First-principles data

[r²SCAN] Fe2Ir6Zn (space group P42/mnm): average Bader volume per Fe atom = 9.6 Å³, average Bader volume per Ir atom = 15.8 Å³, average Bader volume per Zn atom = 10.3 Å³